According to r²SCAN, the Cu_Ni defect (next to 1 Bi, 3 Ni and 6 Sn) in Ni3Sn3Bi intermetallic (Cm) (x_Cu = 6.67%) has a density of states within about 0.4 eV of the Fermi energy of 0.415 states/eV per atom.
According to GGA-PBE, ordered In0.5Ga0.5Bi (R3m) has a density of states within about 0.4 eV of the Fermi energy of 0.129 states/eV per atom.